Calculated properties

We ran PBEsol + non-self-consistent spin-orbit coupling on rescaled r2SCAN geometries on a free-standing 0.54 nm thick (010) film of PtSi in Pnma (3 atomic layers) and found that its electronic density of states at the Fermi energy, N(EF) is 0.392 states/(eV atom).

When randomly placed P atoms on Si sites in NiSi2 in Fm-3m (12.1 per 100 lattice sites, or 18% of the Si sites) is calculated with r2SCAN on PBEsol geometries, the electronic density of states at the Fermi energy, N(EF) is 0.30 states/(eV atom).

When H atoms dispersed at random in the lattice interstices of cubic AlRh in Pm-3m (2.8 per 100 lattice sites) is calculated with r2SCAN on PBEsol geometries, the electronic density of states at the Fermi energy, N(EF) is 0.31 states/(eV atom).

We ran PBEsol on O atoms dispersed at random in the lattice interstices of tetragonal ZrAl3 in I4/mmm (D023 structure, 2.9 per 100 lattice sites) and found that its electronic density of states at the Fermi energy, N(EF) is 0.29 states/(eV atom).

We ran RPBE on rescaled r2SCAN geometries on a free-standing 0.46 nm diameter [2-1-10] nanowire of VSi2 in P6222 (6 atoms per repeat, as V2Si4) (remark: its moments gain little, and may vanish with more k-points) and found that its Fermi-level density of states D(EF) after broadening (EF lying in the energy gap) is 0.0102 states/(eV atom).

We ran PBEsol on rescaled r2SCAN geometries on an unsupported nanowire of diameter 1.33 nm with its axis along [111], made of cubic AlRu in Pm-3m (54 atoms per repeat, as Al27Ru27) (remark: functionals differ widely on its moments) and found that its electronic density of states at the Fermi energy, N(EF) is 1.07 states/(eV atom).

When titanium atoms randomly occupying silicon lattice sites in hexagonal Ti5Si3 in P63/mcm (6.2 per 100 lattice sites, or 17% of the Si sites) is calculated with LDA on PBEsol geometries, the electronic density of states at the Fermi energy, N(EF) is 0.84 states/(eV atom).

We ran r²SCAN on an unsupported nanowire of diameter 1.68 nm with its axis along [100], made of cubic Ir in Fm-3m (60 atoms per repeat) and found that its electronic density of states at the Fermi energy, N(EF) is 0.826 states/(eV atom).

We ran LDA on PBEsol geometries on randomly placed B atoms on N sites in Ta2N in P-3m1 (12.1 per 100 lattice sites, or 36% of the N sites) and found that its electronic density of states at the Fermi energy, N(EF) is 0.34 states/(eV atom).

We ran PBEsol on rescaled r2SCAN geometries on an unsupported (10-10) film with a thickness of 0.51 nm, made of hexagonal WC in P-6m2 (4 atomic layers, unlike faces with the top one C-terminated) (remark: functionals differ widely on its moments) and found that its electronic density of states at the Fermi energy, N(EF) is 0.846 states/(eV atom).

When randomly placed Si vacancies in TiSi in Pnma (6.2 per 100 lattice sites, or 12% of the Si sites) is calculated with LDA on PBEsol geometries, the electronic density of states at the Fermi energy, N(EF) is 0.73 states/(eV atom).

We ran PBEsol + non-self-consistent spin-orbit coupling on rescaled r2SCAN geometries on a free-standing 1.14 nm thick (100) film of Rh in Fm-3m (6 atomic layers) and found that its electronic density of states at the Fermi energy, N(EF) is 1.28 states/(eV atom).